DFT results

When a Zn atom (bonded to 4 O at 1.92 to 2.15 Å) in a-InGaZnO4 (no defects, quench #1) is calculated with HSE06 on r2SCAN geometries (remark: such values missed their lab check; a learned potential made the glass; the sign means little, as η is near 1), the QCC C_Q for Zn-67 is 26.9 MHz.
When a Zn atom (bonded to 4 O; 3.02 Å from the defect) at interstitial H (charge -1; as H on metal; nearest metals Zn at 1.6 Å, Zn at 1.7 Å, Zn at 2.7 Å, Zn at 3.0 Å and Zn at 3.0 Å) in a-InGaZnO (In:Ga:Zn = 1:3:6) is calculated with HSE06 on r2SCAN geometries (remark: such values missed their lab check; a learned potential made the glass; usually not the lowest form at this charge; the sign means little, as η is near 1), the QCC C_Q for Zn-67 is -28.1 MHz.